## amorphous In-Ga-Zn-O (In:Ga:Zn = 2:3:1), O atom (neighbours Ga at 1.83 Å (which has 4 O), Ga at 1.92 Å (5 O), In at 2.40 Å (6 O)), defect-free, quenched sample 4, 1 eV broadening, energy scale calibrated to ZnO's measured peak
LAK with a full core hole on r2SCAN geometries results
remark: not checked against measurements; a learned potential made the glass
O K-edge XANES peak height (absolute cross section, peak 1 of 4): 1.12 Mb
O K-edge XAS peak cross-section (peak 2 of 4): 0.80 Mb
photoabsorption cross-section σ at the 3rd of 4 O K-edge peaks: 0.63 Mb
O K-edge NEXAFS peak height (absolute cross section, 4th of 4 peaks): 0.38 Mb

## amorphous Ga-Zn mixed oxide with a molar Ga-to-Zn ratio of 1:2, O atom (neighbours Ga at 1.80 Å (which has 4 O), Zn at 1.88 Å (4 O), Zn at 1.93 Å (5 O)), defect-free, quenched sample 2, 1 eV broadening, energy scale calibrated to ZnO's measured peak
r2SCAN with a full core hole results
remark: not checked against measurements; a learned potential made the glass
O K-edge XANES peak height (absolute cross section, peak 1 of 4): 0.94 Mb
O K-edge XAS peak cross-section (peak 2 of 4): 1.12 Mb
photoabsorption cross-section σ at the 3rd of 4 O K-edge peaks: 0.70 Mb
O K-edge NEXAFS peak height (absolute cross section, 4th of 4 peaks): 0.48 Mb

## amorphous InGaZnO4 cooled from the melt at 3 K/ps, O atom (neighbours Ga at 1.87 Å (which has 4 O), Zn at 2.09 Å (4 O), In at 2.15 Å (5 O), In at 2.27 Å (6 O); 2.25 Å from the defect) at an O vacancy (charge +2; the missing O was bonded to 2 In, 1 Ga and 1 Zn; nearest metals In at 2.0 Å, Zn at 2.1 Å, Ga at 2.3 Å, In at 2.8 Å and In at 2.8 Å), 1 eV broadening, energy scale calibrated to ZnO's measured peak
LAK with a full core hole on r2SCAN geometries results
remark: not checked against measurements; a learned potential made the glass; includes a lasting rearrangement of the glass
O K-edge XANES peak height (absolute cross section, peak 1 of 2): 1.01 Mb
O K-edge XAS peak cross-section (peak 2 of 2): 0.90 Mb

## amorphous In-Ga oxide (In:Ga = 1:2), O atom (neighbours Ga at 1.86 Å (which has 5 O), In at 2.09 Å (5 O), In at 2.10 Å (5 O)), defect-free, quenched sample 3, 1 eV broadening, energy scale calibrated to ZnO's measured peak
r2SCAN with a full core hole results
remark: not checked against measurements; a learned potential made the glass
O K-edge XANES peak height (absolute cross section, peak 1 of 4): 0.80 Mb
O K-edge XAS peak cross-section (peak 2 of 4): 1.00 Mb
photoabsorption cross-section σ at the 3rd of 4 O K-edge peaks: 0.71 Mb
O K-edge NEXAFS peak height (absolute cross section, 4th of 4 peaks): 0.39 Mb

## amorphous In-Zn mixed oxide with a molar In-to-Zn ratio of 5:1, O atom (neighbours In at 2.17 Å (which has 6 O), In at 2.18 Å (4 O), In at 2.21 Å (6 O), In at 2.25 Å (5 O); 2.41 Å from the defect) at an O vacancy (charge 0; the missing O was bonded to 4 In; nearest metals In at 1.9 Å, In at 1.9 Å, In at 2.3 Å, In at 2.4 Å and In at 3.8 Å), 1 eV broadening, energy scale calibrated to ZnO's measured peak
r2SCAN with a full core hole results
remark: not checked against measurements; a learned potential made the glass; it may ionize in a larger cell
O K-edge XANES peak height (absolute cross section, peak 1 of 2): 1.21 Mb
O K-edge XAS peak cross-section (peak 2 of 2): 0.72 Mb

## amorphous Ga-Zn mixed oxide with a molar Ga-to-Zn ratio of 1:1, O atom (neighbours Ga at 1.86 Å (which has 4 O), Ga at 1.90 Å (4 O), Ga at 1.90 Å (4 O)), defect-free, quenched sample 3, 1 eV broadening, energy scale calibrated to ZnO's measured peak
r2SCAN with a full core hole results
remark: not checked against measurements; a learned potential made the glass
O K-edge XANES peak height (absolute cross section, peak 1 of 2): 1.19 Mb
O K-edge XAS peak cross-section (peak 2 of 2): 1.28 Mb

## amorphous In-Ga-Zn-O (In:Ga:Zn = 4:2:3), O atom (neighbours Ga at 1.87 Å (which has 5 O), Zn at 1.97 Å (4 O), In at 2.11 Å (6 O); 3.07 Å from the defect) at an O vacancy (charge 0; the missing O was bonded to 1 In, 1 Ga and 1 Zn; nearest metals In at 1.4 Å, Zn at 1.9 Å, Zn at 2.7 Å, Ga at 3.1 Å and In at 3.4 Å), 1 eV broadening, energy scale calibrated to ZnO's measured peak
r2SCAN with half a core hole results
remark: not checked against measurements; a learned potential made the glass
O K-edge XANES peak height (absolute cross section, peak 1 of 3): 1.26 Mb
O K-edge XAS peak cross-section (peak 2 of 3): 0.97 Mb
photoabsorption cross-section σ at the 3rd of 3 O K-edge peaks: 1.00 Mb

## amorphous Ga2O3 (a-Ga2O3), O atom (neighbours Ga at 1.88 Å (which has 4 O), Ga at 1.90 Å (4 O), Ga at 1.94 Å (4 O); 2.56 Å from the defect) at an O vacancy (charge 0; the missing O was bonded to 3 Ga; nearest metals Ga at 1.4 Å, Ga at 1.8 Å, Ga at 2.2 Å, Ga at 2.8 Å and Ga at 3.0 Å), 1 eV broadening, energy scale calibrated to ZnO's measured peak
r2SCAN with a full core hole results
remark: not checked against measurements; a learned potential made the glass
O K-edge XANES peak height (absolute cross section, peak 1 of 4): 1.39 Mb
O K-edge XAS peak cross-section (peak 2 of 4): 0.76 Mb
photoabsorption cross-section σ at the 3rd of 4 O K-edge peaks: 0.80 Mb
O K-edge NEXAFS peak height (absolute cross section, 4th of 4 peaks): 0.51 Mb

## amorphous Ga-Zn mixed oxide with a molar Ga-to-Zn ratio of 1:5, mean spectrum of 8 random O atoms, defect-free, quenched sample 2, 1 eV broadening, energy scale calibrated to ZnO's measured peak
LAK with a full core hole on r2SCAN geometries results
remark: not checked against measurements; a learned potential made the glass
O K-edge XANES peak height (absolute cross section, peak 1 of 2): 0.96 Mb
O K-edge XAS peak cross-section (peak 2 of 2): 0.85 Mb

## amorphous In-Ga-Zn-O (In:Ga:Zn = 1:2:1), O atom (neighbours Ga at 1.92 Å (which has 5 O), Zn at 1.96 Å (4 O), Zn at 2.08 Å (4 O), In at 2.11 Å (6 O)), defect-free, quenched sample 8, rearranged to a lower form, 1 eV broadening, energy scale calibrated to ZnO's measured peak
r2SCAN with a full core hole results
remark: not checked against measurements; a learned potential made the glass
O K-edge XANES peak height (absolute cross section, peak 1 of 2): 1.28 Mb
O K-edge XAS peak cross-section (peak 2 of 2): 0.80 Mb

## amorphous In-Ga-Zn-O (In:Ga:Zn = 1:3:6), O atom (of a hydroxyl; neighbours Ga at 1.93 Å (which has 4 O), Zn at 2.09 Å (4 O); H at 0.971 Å; 0.97 Å from the defect) at interstitial H (charge +1; as a hydroxyl; nearest metals Ga at 2.5 Å, Zn at 2.6 Å, In at 3.0 Å, Zn at 3.0 Å and Zn at 3.1 Å), 1 eV broadening, energy scale calibrated to ZnO's measured peak
r2SCAN with half a core hole results
remark: not checked against measurements; a learned potential made the glass
O K-edge peak absorption cross section (single peak): 1.40 Mb

## amorphous In-Zn mixed oxide with a molar In-to-Zn ratio of 2:1, mean spectrum of 8 random O atoms, defect-free, quenched sample 5, 1 eV broadening, energy scale calibrated to ZnO's measured peak
r2SCAN with half a core hole results
remark: not checked against measurements; a learned potential made the glass
O K-edge XANES peak height (absolute cross section, peak 1 of 2): 0.91 Mb
O K-edge XAS peak cross-section (peak 2 of 2): 0.87 Mb

## amorphous Ga-Zn mixed oxide with a molar Ga-to-Zn ratio of 5:1, O atom (neighbours Ga at 1.85 Å (which has 5 O), Ga at 1.87 Å (4 O), Ga at 2.02 Å (5 O); 1.45 Å from the defect) at an O vacancy (charge +2; the missing O was bonded to 3 Ga; nearest metals Ga at 1.8 Å, Ga at 2.0 Å, Ga at 2.4 Å, Ga at 3.2 Å and Ga at 3.2 Å), 1 eV broadening, energy scale calibrated to ZnO's measured peak
LAK with a full core hole on r2SCAN geometries results
remark: not checked against measurements; a learned potential made the glass
O K-edge XANES peak height (absolute cross section, peak 1 of 5): 1.12 Mb
O K-edge XAS peak cross-section (peak 2 of 5): 0.81 Mb
photoabsorption cross-section σ at the 3rd of 5 O K-edge peaks: 0.59 Mb
O K-edge NEXAFS peak height (absolute cross section, 4th of 5 peaks): 0.59 Mb
O K-edge NEXAFS peak height (absolute cross section, 5th of 5 peaks): 0.42 Mb

## amorphous In-Ga oxide (In:Ga = 2:1), O atom (neighbours Ga at 2.08 Å (which has 5 O), In at 2.17 Å (4 O), In at 2.25 Å (5 O), In at 2.32 Å (6 O); 3.05 Å from the defect) at an O vacancy (charge +2; the missing O was bonded to 3 In; nearest metals In at 2.3 Å, In at 2.6 Å, Ga at 2.9 Å, In at 3.3 Å and Ga at 3.4 Å), 1 eV broadening, energy scale calibrated to ZnO's measured peak
r2SCAN with half a core hole results
remark: not checked against measurements; a learned potential made the glass
O K-edge XANES peak height (absolute cross section, peak 1 of 3): 0.86 Mb
O K-edge XAS peak cross-section (peak 2 of 3): 0.86 Mb
photoabsorption cross-section σ at the 3rd of 3 O K-edge peaks: 1.02 Mb

## amorphous In-Ga-Zn-O (In:Ga:Zn = 3:1:1), O atom (neighbours In at 2.09 Å (which has 6 O), In at 2.10 Å (5 O), In at 2.29 Å (6 O), In at 2.29 Å (5 O)), defect-free, quenched sample 8, 1 eV broadening, energy scale calibrated to ZnO's measured peak
r2SCAN with a full core hole results
remark: not checked against measurements; a learned potential made the glass
O K-edge XANES peak height (absolute cross section, peak 1 of 3): 1.15 Mb
O K-edge XAS peak cross-section (peak 2 of 3): 0.79 Mb
photoabsorption cross-section σ at the 3rd of 3 O K-edge peaks: 0.38 Mb

## amorphous Ga-Zn mixed oxide with a molar Ga-to-Zn ratio of 2:1, O atom (neighbours Ga at 1.83 Å (which has 4 O), Ga at 1.93 Å (4 O), Ga at 2.11 Å (5 O); 1.51 Å from the defect) at an O vacancy (charge +2; the missing O was bonded to 3 Ga; nearest metals Ga at 1.9 Å, Ga at 1.9 Å, Ga at 2.1 Å, Ga at 3.2 Å and Zn at 3.5 Å), 1 eV broadening, energy scale calibrated to ZnO's measured peak
r2SCAN with half a core hole results
remark: not checked against measurements; a learned potential made the glass; includes a lasting rearrangement of the glass
O K-edge XANES peak height (absolute cross section, peak 1 of 2): 1.62 Mb
O K-edge XAS peak cross-section (peak 2 of 2): 0.86 Mb